amorphous Si$_3$N$_4$ surface with 4.3 NH$_2$ nm⁻² and 4.3 NH nm⁻², reaction N-H* + Mo(NMe2)4 → N-Mo(NMe2)3* + HNMe2 (Mo(NMe2)4 = tetrakis(dimethylamido)molybdenum) at a full inhibitor layer of acetic acid (bound by AcOH + NH2* → C2H3O2* + NH3; 4.3 per nm²), surface cell area 1.16 nm²; HSE06-D3(BJ)//r2SCAN+rVV10 (remark: not checked against measurements; its edge-sharing tetrahedra may be unusually reactive; one patch of a glass that a learned potential made; the slab has a lower form); E$_{TS}$ − E(separated reactants) 1.45 eV; activation energy from the adsorbed state 2.19 eV; TS energy on the inhibited surface relative to that on the uninhibited surface, each at its best site 1.65 eV
Si-terminated IrSi(011) slab (axes b < a < c) carrying adsorbed IrCl₃; rev-vdW-DF2 (remark: this method missed its lab check on binding energies; a bond is so stretched that an adsorbate may be little more than its pieces; some starts fell apart, so it may be short-lived); adsorption free energy in the harmonic approximation at 200 °C and 10 Pa -3.32 eV; adsorption free energy in the harmonic approximation at 300 °C and 10 Pa -3.03 eV; adsorption free energy in the harmonic approximation at 400 °C and 10 Pa -2.75 eV
the second transition state in the aqueous cleavage of the Si-N bond of Si(NH2)3-NH2 (a cluster model of silicon nitride) by water (helped by H3PO4), 3 further explicit waters, etchant at 1 mol/L, associative path; at this point: H transfer; B3LYP-D4/C-PCM; length of the Si–N bond to the leaving group 1.919 Å; modulus of the imaginary frequency ω$_i$ 832 1/cm
monoclinic hafnia in P2$_1$/c, O monovacancy, charge -2, spin 1, on the O site with 4 Hf at a mean 2.20 Å, about C1 symmetry, nucleus: Hf with 6 O at 2.05 to 2.29 Å, 3.3 Å from the atom with the most spin; r2SCAN on HSE06 geometries (remark: hardly checked against measurements for such a metal; the ground state is unsure; the orbital term is left out, and may be large; the isotropic part lacks core polarization); A$_{iso}$(¹⁷⁷Hf) -9.79 MHz; ¹⁷⁷Hf anisotropic hyperfine parameter b (A∥ = a + 2b) -1.39 MHz
lanthanum-doped tetragonal ZrO$_2$ (space group P42/nmc) with La on 12.5% of its cation sites and compensating vacancies on 3.12% of its O sites, coherent with the (111) plane of the polar phase at +2% biaxial strain, in its own most stable orientation, one SQS supercell (Zr$_{28}$La$_4$O$_{62}$); r2SCAN+rVV10 (remark: the tetragonal cell is distorted, and is tetragonal only on average); average Bader charge of La 2.15 e; average Bader charge of Zr 2.68 e; average Bader charge of O -1.35 e
(0001) face of bare cobalt, ordered monolayer of the phosphonic acid C6H7O3P (R-PO(OH)2 → RPO3* + H2, R = phenyl), packing density 4.76 molecules/nm², 2 per supercell; rev-vdW-DF2 (remark: this kind of calculation missed its lab check); monolayer thickness (top atom of the uncoated surface to top atom of the molecules, excluding H) 6.9 Å
crystalline La$_2$O$_3$ in P-3m1, etch reaction 1/2 La2O3(s) + 3 CH3OH(g) → La(OCH3)3(g) + 1.5 H2O(g); RPBE//r2SCAN+rVV10 (remark: only r2SCAN+rVV10 has a lab check's verdict); overall energy of reaction per atom etched 1.13 eV
LaSi2 in I41/amd, 0.2 at.% excess La; RPBE + transition-state theory with r2SCAN vibrations (remark: the same calculation in r2SCAN missed its lab check on diffusion in compounds; leaves out a mechanism that could be faster; a lower path may exist); in-plane (basal) diffusion activation energy Q at 300 °C for net transport of entire formula units (not tracer diffusion) 3.88 eV; log10[D$_f$.u. (cm² s⁻¹)] for net mass transport, not tracer diffusion, at 100 °C, ⊥ c -51.0; log10[D$_f$.u. (cm² s⁻¹)] for net mass transport, not tracer diffusion, at 300 °C, ⊥ c -32.7; log10[D$_f$.u. (cm² s⁻¹)] for net mass transport, not tracer diffusion, at 400 °C, ⊥ c -27.7
the reaction Mo((CH3)3CN)2(N(CH3)2)2(g) + 9 CH3CH2OH(g) → Mo(s) + 9 CH3CHO(g) + 2 N2(g) + 12 CH4(g); ωB97M-V with measured sublimation enthalpies (remark: this method missed its lab check); ΔH$_{rxn}$(298 K) -2.34 eV
gas-phase reaction Pd(mmp)2 → Pd(mmp) + mmp, mmp: 1-methoxy-2-methyl-2-propoxo; a collision-limit estimate on r2SCAN-D4//PBE0-D3(BJ) (remark: not checked against measurements); upper-bound log10 k(p→∞) at 200 °C, with k in s⁻¹ -13.0; upper-bound log10 k(p→∞) at 300 °C, with k in s⁻¹ -6.8; upper-bound log10 k(p→∞) at 400 °C, with k in s⁻¹ -2.5
Si(111) whose top-layer Si atoms each carry one H, etch step (*Si)SiHF2 → *SiH + SiF2(g) (SiF2 leaving), 1.15 nm² supercell; transition-state theory on ωB97M-V//r2SCAN+rVV10 with a CCSD(T) cluster correction (remark: r2SCAN+rVV10 missed its lab check on barriers); log10 of the rate coefficient for barrier crossing in s⁻¹ at 25 °C -27.6; log10 of the rate coefficient for barrier crossing in s⁻¹ at 250 °C -10.2; log10 of the rate coefficient for barrier crossing in s⁻¹ at 600 °C -0.9
amorphous SiO$_2$ with an areal OH density of 4.1 groups/nm², reaction O-SiH2I* + H2O → O-SiH2(OH)* + HI (co-reactant's ligand exchange; following O-H* + SiH2I2 → O-SiH2I* + HI; the grafted Si is bonded to one O of the surface), 1.45 nm² supercell; transition-state theory on ωB97M-V//r2SCAN+rVV10 with a CCSD(T) cluster correction (remark: r2SCAN+rVV10 missed its lab check on barriers; one patch of a glass that a learned potential made); log10(k/s⁻¹) from the adsorbed state at 300 °C 4.3; log10(k/s⁻¹) from the adsorbed state at 400 °C 5.3
nickel antimony sulfide (NiSbS) in P2$_1$3, r2SCAN-relaxed structure; LAK + Boltzmann transport with a constant mean free path (remark: the same calculation in r2SCAN missed its lab check; the mean Hall coefficient's sign depends on the scattering that is assumed; may not be converged); ordinary R$_H$ (295 K, B → 0) 4.92 ×10⁻¹⁰ m³/C
AlN(10$\bar{1}$0) with every surface Al capped by one NH$_2$ and every surface N by one H, reaction N-AlMe2* + N → N-AlMe(CH2)* + NH (hydrogen abstraction by a radical; following N-H* + AlMe3 → N-AlMe2* + CH4; the grafted Al is bonded to one N and one NH2 of the surface), cell area 0.93 nm²; RPBE//r2SCAN+rVV10 (remark: not checked against measurements; no other adsorption site was searched); energy of adsorption of the unreacted species (exothermic taken as negative) 0.02 eV
Ga-Zn-O in the amorphous phase (Ga:Zn at. ratio 1:2), Zn atom (bonded to 4 O; 3.74 Å from the defect) at an O vacancy holding one H (charge -1; as H on metal; the missing O was bonded to 1 Ga and 3 Zn; nearest metals Zn at 1.5 Å, Zn at 1.6 Å, Zn at 1.8 Å, Zn at 2.0 Å and Zn at 3.3 Å); HSE06 on r2SCAN geometries (remark: such values missed their lab check; a learned potential made the glass; metals trap two of the electrons, and in HSE06 such forms are almost never as stable as charge +1); QCC C_Q for Zn-67 -21.7 MHz
amorphous InGaZnO$_4$, O atom (bonded to 1 Ga and 3 Zn; 2.66 Å from the defect) at an O vacancy (charge 0; the missing O was bonded to 2 In and 1 Zn; nearest metals Zn at 1.7 Å, In at 1.8 Å, In at 2.2 Å, Zn at 2.7 Å and Zn at 3.1 Å); LAK on r2SCAN geometries (remark: such values missed their lab check; a learned potential made the glass); ¹⁷O quadrupolar coupling constant C_Q 1.73 MHz
atomic O on the Pd(100) surface, 1.6 O atoms/nm², most stable site; RPBE on rescaled rev-vdW-DF2 geometries (remark: the same calculation in rev-vdW-DF2 missed its lab check on pure metals); adsorption energy E$_{ad}$ of oxygen with μ_O = E(H$_2$O) − E(H$_2$) (gas-phase molecules, E$_{ad}$ < 0 exothermic) 1.43 eV
clean (0001) surface of ruthenium, Mo atom (bonded to 2 O and 2 Cl, and to Ru of the surface) of intact adsorbed MoO2Cl2, coverage = 0.99/nm2; RPBE ΔSCF on r2SCAN+rVV10 geometries (remark: its lab check passed, but had no case like this; partly dissociated, with a bond stretched by over 18%; its calibration, in a metal, may not carry over; at best metastable, as a reacted form is lower; less sure for a transition metal in a compound); Mo 3d5/2 binding energy (referenced to the Fermi level, calibrated to one measured line) 228.92 eV
second transition state in the aqueous cleavage of the Hf-N bond of Hf(OH)3-NHHf(OH)3 (a cluster model of the oxidised surface of a nitride of Hf) by HCl, 3 further explicit waters, etchant at 1 mol/L, its parts already together, a path on which the metal first binds the new group; at this point: Hf-N breaks; ωB97M-V/SMD//B3LYP-D4; Wiberg index of the scissile Hf–N bond to the leaving group 0.06; IAO atomic charge at the Hf centre 1.68 e; leaving N atom charge (IAO) -0.97 e
tungsten (W) in Im$\bar{3}$m, substitutional Ru on the W site at the 1/2⟨111⟩ edge dislocation, b = 1/2⟨111⟩, ξ ∥ ⟨112⟩, (110) glide plane, defect repeated periodically every 7.7 Å along the line; r2SCAN on PBEsol geometries (remark: this method missed its lab check); binding energy to the dislocation (positive = attractive) 1.35 eV
amorphous In-Ga-Zn-O (In:Ga:Zn = 4:1:1), Ga atom (bonded to 4 O; 3.66 Å from the defect) at an O vacancy holding two H (charge +2; as one H on metal and a hydroxyl; the missing O was bonded to 2 In, 1 Ga and 1 Zn; nearest metals In at 1.6 Å, Ga at 2.4 Å, In at 2.5 Å, Zn at 2.8 Å and In at 3.7 Å); DFT (r2SCAN) (remark: such values missed their lab check; a learned potential made the glass; the sign means little, as η is near 1); C_Q (e²qQ/h) of ⁷¹Ga 10.7 MHz; quadrupole asymmetry parameter η 0.90
O vacancy near the interface of monoclinic-phase HfO$_2$(001) on an amorphous SiO$_2$ layer, 2.5 Å into the monoclinic HfO2 from interface 1, total charge +2, reaction: H in the O vacancy + H on a nearby anion → the vacancy + H2; hybrid DFT (HSE06) (remark: one path at one site in one model; not checked against measurements); forward energy barrier 1.18 eV; activation energy of the reverse reaction 0.68 eV; energy of the final state relative to the initial state 0.50 eV
Al_4 on monolayer h-BN, no chemical reaction with the support; DFT (PBEsol) (remark: the same calculation in r2SCAN+rVV10 missed its lab check); energy of the heaped or upright form less the flat-lying form -0.25 eV
α-AlF$_3$(01$\bar{1}$2) with a single AlF$_3$ ad-unit, ligand transfer F* + SiHCl(CH3)2 → H* + SiFCl(CH3)2, which hands H to the added Al atom (originally bonded to 5 F), 1.92 nm² supercell; transition-state theory on ωB97M-V//r2SCAN+rVV10 (remark: r2SCAN+rVV10 missed its lab check on barriers; a lower path may exist; the barrier may be largely the molecule's release from another site); log10 of the gas-surface reaction rate per open site in s⁻¹ at 1 Torr and 150 °C, gas phase as the initial state -12.2; log10 of the gas-surface reaction rate per open site in s⁻¹ at 1 Torr and 250 °C, gas phase as the initial state -9.9; log10 of the gas-surface reaction rate per open site in s⁻¹ at 1 Torr and 350 °C, gas phase as the initial state -8.2; log10(k/s⁻¹) from the adsorbed state at 150 °C -11.8; log10(k/s⁻¹) from the adsorbed state at 250 °C -7.3; log10(k/s⁻¹) from the adsorbed state at 350 °C -4.1